{"compound": "CF-type CaAl2O4", "method": "DFT-r2SCAN", "computed band gap [eV]": 5.47}
{"compound": "orthorhombic LaYPtCu", "space_group": "No. 38", "system": "with the lattice vectors of LaYPtPd", "method": "optPBE-vdW", "computed band gap [eV]": 0.00}
{"compound": "orthorhombic ordered Cd0.5Hg0.5S0.5Te0.5", "space_group": "No. 25", "method": "WC", "cell volume per atom [A^3/atom]": 30.0}
{"compound": "monoclinic ordered Ba0.5Sr0.5In2O4", "space_group": "No. 6", "method": "DFT-HSE06", "cell volume per atom [A^3/atom]": 15.2}
{"compound": "tetragonal FeNi2Cu", "space_group": "No. 123", "system": "with the lattice vectors of FePd2Cu", "method": "PET-OMat-S (machine-learned potential)", "frequency of the lowest Γ-point optical mode (negative values denote imaginary frequencies) [1/cm]": 97.42}
{"compound": "LuScCu2O2Te2", "space_group": "P4mm", "system": "on the lattice of LuScCu2O2Se2", "method": "B1WC", "computed band gap [eV]": 1.70}
{"compound": "TiGe", "space_group": "Cmcm", "system": "on the lattice of ZrGe", "method": "MACE-MPA-0 (machine-learned potential)", "frequency of the lowest Γ-point optical mode (negative values denote imaginary frequencies) [1/cm]": 88.56}
{"compound": "Sr2SSe", "space_group": "R-3m", "method": "WC", "remark": "doubtful: it includes the strain energy of another functional's geometry", "ΔE relative to P4/mmm [meV per atom]": -8.71}